Computed values

compound	space group	system	functional	remark	result
2H-WSe2 (P63/mmc) with 6.25% of the Se atoms replaced by Sb (2.0×10²¹ cm⁻³)	-	periodically doped bulk layered solid, neutral dopants, cell held at the pristine r2SCAN+rVV10 size and shape, no spin-orbit interaction	TASK on r2SCAN+rVV10 geometries	the same calculation in HSE06 missed its lab check	optical mass for E ∥ c in the rigid-band model of the undoped crystal at matched hole density 1.58 m₀; m*_opt ⊥ c (rigid-band model of the undoped host at the same hole density) 0.708 m₀
4H-SiC(0001), with one OH on each top Si atom	-	ordered monolayer of the aminosilane C6H17NSi (O-H* + R-SiMe2(NMe2) → O-SiMe2R* + HNMe2, R = ethyl), 3.05 molecules per nm², 1 per cell	r2SCAN+rVV10 on rev-vdW-DF2 geometries	this kind of calculation missed its lab check; on the hexagonally stacked one of this polytype's two terraces; such changes were mostly too negative; the uncoated slab has two close forms, which differ in work function	work function shift ΔΦ on coating (vacuum-level step, excluding band bending) -0.07 eV
hydroxylated monoclinic HfO2 (-111) with terminal and bridging OH densities of 2.3 and 2.3 nm⁻² respectively	-	reaction O-H* + AsCl3 → O-AsCl2* + HCl (first ligand exchange), periodic cell with a 1.31 nm² cross section	HSE06-D3(BJ)//r2SCAN+rVV10	not checked against measurements; includes a rearrangement of the surface; the reference surface relaxed to a lower form; the surface rearranged as it relaxed	ΔE_ads of the pre-reaction complex (negative when bound) -1.60 eV
diamond cubic Si	Fd-3m	defect pair of a silicon self-interstitial and a substitutional arsenic dopant, μ_tot(q = +3) = 0 μB, μ_tot(q = +2) = 1 μB	hybrid DFT (HSE06)	one charge is never the lowest (negative U); the pair isn't bound at some charges; such values missed their lab check	lattice relaxation energy in charge state +3, starting from the relaxed structure of charge state +2 0.33 eV; HR factor, q = +3, starting at the q = +2 geometry 17; effective phonon energy ħΩ in charge state +3, along the +3/+2 configuration coordinate 20 meV; lattice relaxation energy in charge state +2, starting from the relaxed structure of charge state +3 0.23 eV; HR factor, q = +2, starting at the q = +3 geometry 11; effective phonon energy ħΩ in charge state +2, along the +3/+2 configuration coordinate 21 meV
(111)-oriented copper with 4.6 × 10¹⁴ hydrogen atoms/cm² added to its bare surface	-	recoil ejection of Cu from the surface, Cu launched straight out along the surface normal, E_recoil = 5.359 eV, 9×Cu-Cu + 2×Cu-H bonds, 0.91 Å under the highest atom, A = 0.66 nm², T = 0 K, one run	r2SCAN molecular dynamics	-	atomic-sphere magnetic moment of the Cu at t = 13.99 fs 0.00 Bohr magnetons; atomic-sphere magnetic moment of the Cu at t = 27.19 fs 0.00 Bohr magnetons; atomic-sphere magnetic moment of the Cu at t = 40.39 fs 0.00 Bohr magnetons; atomic-sphere magnetic moment of the Cu at t = 55.79 fs 0.00 Bohr magnetons; atomic-sphere magnetic moment of the Cu at t = 73.39 fs 0.00 Bohr magnetons; atomic-sphere magnetic moment of the Cu at t = 97.59 fs 0.00 Bohr magnetons
reactant complex (RC) of the protolysis Al(CH3)3(g) + PH3(g) → Al(CH3)2(PH2)(g) + CH4(g)	-	spin-zero state	ωB97X-D3(BJ)	-	interatomic distance R(Al-C) for the bond cleaved during the reaction 1.97 Å; Mayer bond order (MBO) of the Al–C bond cleaved during the reaction 1.03; interatomic distance R(H-P) for the bond cleaved during the reaction 1.41 Å; Mayer bond order (MBO) of the H–P bond cleaved during the reaction 0.96; Al–P distance (bond formed in the reaction) 2.56 Å; Mayer bond order of the new Al–P bond made by the reaction 0.39
cubic ZnSe	-	scandium substituting for zinc, charge-state-specific ground-state geometry	DFT (r2SCAN)	not checked against measurements	elastic dipole P at charge +1, Fermi level at the valence band maximum, with P_ij = P δ_ij (positive for expansion of the host) 6.0 eV
the gas-phase protolysis MoHCp(CO)3 + N2H4 → MoH(NH2NH)(CO)3 + CpH	-	-	ωB97M-V//ωB97X-D3(BJ)	this method missed its lab check on transition metals' reaction enthalpies	Δ_rH(298 K) 159.3 kJ/mol; Gibbs free energy of reaction at 100 °C and 1 bar 152.5 kJ/mol; Gibbs free energy of reaction at 200 °C and 1 bar 150.5 kJ/mol; Gibbs free energy of reaction at 300 °C and 1 bar 148.5 kJ/mol; Gibbs free energy of reaction at 400 °C and 1 bar 146.5 kJ/mol
NO_S substitutional complex in monolayer 1T-HfS2 without substrate	-	-	hybrid DFT (HSE06)	a lower bound, as the guest's own compounds aren't counted; not checked against measurements	neutral formation energy, Hf-rich, with N from N2 gas and O from O2 gas -3.05 eV; neutral formation energy, S-rich, with N from N2 gas and O from O2 gas -0.39 eV
α-Al2O3	R-3c	interstitial rhodium atom, charge 0, spin 1/2, about C1 symmetry, nucleus: Rh with 5 O at 2.03 to 2.41 Å and 1 Al at 2.16 Å, part of the defect and with the most spin	DD-PBE0 on HSE06 geometries	transition-metal guests' couplings missed their lab check; the orbital term is left out, and may be large	A_iso(¹⁰³Rh) 114 MHz; anisotropic ¹⁰³Rh hyperfine constant b (A∥ = a + 2b) 25.4 MHz
single W adatom on W(110) with 25% of the surface-layer atoms replaced by Mo	-	-	r2SCAN+rVV10	the added element's arrangement is assumed	minimum adatom–Mo distance at the TS of the lowest-barrier hop 2.35 Å; height above the topmost atom of the clean surface at the saddle point of the lowest-barrier hop 1.83 Å; q_Bader at the saddle point of the easiest hop -0.15 e; magnitude of the adatom's Hirshfeld spin moment at the transition state of the lowest-barrier hop 0.00 Bohr magnetons
Si–O scission in SiF3-OH by H2PO4⁻(aq)	-	3 additional explicit H₂O, etchant at 1 mol L⁻¹, associative reaction path	ωB97M-V/C-PCM//B3LYP-D4	this method missed its lab check	free energy of the pre-reaction complex with respect to the isolated reactants at 25 °C -2.5 kJ/mol; ΔG‡(TS1) vs. separated reactants (Si–O formation, 25 °C) 5.5 kJ/mol; G(first intermediate, adduct) − G(separated reactants) at 25 °C -23.5 kJ/mol; G(INT2, adduct) − G(separated reactants) at 25 °C 5.0 kJ/mol; Gibbs free energy of TS3 (Si-O bond cleavage) relative to the separated reactants at 25 °C 19.2 kJ/mol; ΔG(separated reactants → product complex) at 25 °C 13.6 kJ/mol
gas-phase dissociative electron attachment e⁻ + GeMe3(dmp) → GeMe3 + dmp⁻	-	dmp: 3-dimethylaminopropyl	B2GP-PLYP-D3(BJ)//ωB97X-D3(BJ)	not checked against measurements	0 K thermochemical limit for the reaction 3.39 eV
diamond(001)-2×1 with the rest of the surface covered by H	-	reaction NH2* → NH* + H* (decomposition of an adsorbed fragment; the group's H moves to a surface C atom that is bonded to its site) at the two atoms of one dimer (C-NH2 and bare C), 1.01 nm² slab cell	r2SCAN+rVV10	-	zero-point vibrational correction to E_a, from the start of the path -0.16 eV; change in the calculated reaction energy on including ZPE -0.05 eV
adsorbed AlCl3 → adsorbed AlCl2 + adsorbed Cl on Al/Ni-terminated NiAl(110) bearing 1.2 iPr-amd ligands per nm²	-	1.64 nm² cell, iPr-amd: N,N'-diisopropylacetamidinate	harmonic transition-state theory on r2SCAN+rVV10//rev-vdW-DF2	the same calculation in rev-vdW-DF2 missed its lab check on clean surfaces' barriers; the barrier may be too high, as the path starts above the reactants' lowest state; may be too fast, as any rise to the separated fragments isn't counted	log10 of the forward rate coefficient in s⁻¹ at 200 °C 7.0; log10 of the forward rate coefficient in s⁻¹ at 300 °C 8.0; log10 of the forward rate coefficient in s⁻¹ at 400 °C 8.7; log10(s_r) at 300 °C, with s_r the reactive sticking coefficient without blocking by the layer 0.0
reaction NH* + O* → OH* + N* on Ni2Al3(10-11)	-	-	non-spin-polarized r2SCAN+rVV10//rev-vdW-DF2	the same calculation in rev-vdW-DF2 missed its lab check; these minima needn't be the lowest	forward activation energy from the local minimum immediately preceding the transition state 0.667 eV; E_a,rev from the local minimum directly following the TS 1.720 eV
monoclinic ZrO2	-	strontium substituting for zirconium, μ_tot(q = +1) = 1 μB, μ_tot(q = 0) = 0 μB	DD-r2SCAN	the same atoms are lower as another defect; from an extrapolated curve; such barriers missed their lab check, and real ones can be far lower	ΔE_b for e⁻ capture (Marcus), initial charge state +1 2.17 eV
rutile TiO2	P42/mnm	vacancy of O, charge 0, spin 1, about C1 symmetry, nucleus: O with 3 Ti at 1.88 to 1.98 Å, 8.35 Å from the atom with the most spin	hybrid DFT (HSE06)	the sign means little, as η is near 1	C_Q(¹⁷O) 1.22 MHz; EFG asymmetry parameter η 0.97
layered hexagonal ZnO with Ti donors on 4.17% of the cation sublattice and compensating metal-site vacancies on 4.17% of it, flat layers imposed	-	zero pressure, one Zn44Ti2O48 SQS	DFT (r2SCAN)	not checked against measurements	energy relative to the wurtzite phase 79.6 meV per formula unit
reaction H2* + I* → HI* + H* on Si-terminated ZrSi2(021) (axes c < a < b)	-	-	harmonic transition-state theory on optB88-vdW//rev-vdW-DF2	the same calculation in rev-vdW-DF2 missed its lab check on barriers	base-10 logarithm of the per-site forward rate constant in s⁻¹ at 200 °C and unit coverages -1.5; base-10 logarithm of the per-site forward rate constant in s⁻¹ at 300 °C and unit coverages 0.9; base-10 logarithm of the per-site forward rate constant in s⁻¹ at 400 °C and unit coverages 2.6; common logarithm of the rate constant of the back reaction in s⁻¹ per site, at 300 °C and unit coverages 8.7
amorphous SiO2 with a surface F coverage of 4.1 nm⁻²	-	etch step (*O)3SiF + HF(g) + NH3(g) → (*O)2SiF2 + *OH + NH3(g) (HF breaking the Si-O back bond, with NH3 as the proton's relay), at the silicon atom that originally has one 1.56 Å Si-F bond and 1.61, 1.62 and 1.64 Å Si-O bonds, losing the 1.64 Å bond, 1.45 nm² per cell	r2SCAN+rVV10	one edge is a state of the slab's back; one patch of a glass that a learned potential made; one site of one small amorphous model; the surface is metastable, as it has a lower form	HOMO level of the slab before the etch step (E_vac = 0) -8.84 eV; E_LUMO (slab, before reaction, vs. vacuum) -2.35 eV; vacuum-referenced energy of the slab's highest occupied state after reaction and desorption of any volatile product -8.89 eV; bottom of the slab's unoccupied states relative to vacuum at the end of the step, with any evolved gas removed -2.37 eV
reaction [CH3][N]1[SiH]2[N]([CH3])[C]12[CH3]* → [CH3][N]1[Si]2[N]([CH3])[C]12[CH3]* + H* on Co(0001)	-	-	rev-vdW-DF2	it probably has a faster way to split	length of the breaking Si-H bond in the transition state 1.97 Å; magnitude of the TS imaginary frequency with the slab atoms held fixed 329 cm^-1; Bader charge on the adsorbate in the transition state (net) 0.47 e
amorphous HfO2 on monolayer MoS2	-	O atom (bonded to 3 Hf at 1.97 to 2.23 Å; 3.8 Å from the defect's centre; 4.2 Å into the amorphous HfO2 from the interface) at an O vacancy with added F (charge +1; 1.0 Å into the amorphous HfO2 from the interface) in a stack	r2SCAN ΔSCF on HSE06+D3(BJ) geometries	atoms' shifts narrowly missed their lab check; one small model of the interface	O 1s binding energy shift with respect to the same atom without the defect 0.44 eV
cubic GaP	-	rhenium substituting for gallium, charge-state-specific ground-state geometry	DFT (r2SCAN)	not checked against measurements	elastic dipole P at charge 0, with P_ij = P δ_ij (positive for expansion of the host) -0.8 eV